First-principles data

compound, symmetry, functional, remark, energy of mixing from LiBr and KBr in the Fm-3m structure [meV/atom]
KLi₃Br₄, "Pm3̄m, no. 221", PBE, doubtful: the cell and its end members may not have kept one structure, 125.1
K₃LiBr₄, "Pm3̄m, no. 221", PBE, doubtful: the cell and its end members may not have kept one structure, 80.18